Simulation summary

According to DD-RSH-CAM, a Cl atom occupying a S lattice site (Cl(S)) in zincblende zinc(II) sulfide has a minimum Cl–Zn interatomic distance in charge state +1 of 2.50 angstrom, a Cl displacement from the ideal lattice site, charge state +1 of 0.01 angstrom, a minimum Cl–Zn interatomic distance in charge state -1 of 2.31 angstrom and a Cl displacement from the ideal lattice site, charge state -1 of 0.88 angstrom.